First-principles data

PBE0@PBE gives Mo4SSe7 (space group No. 6) a computed minimum vertical band gap of 2.419 eV.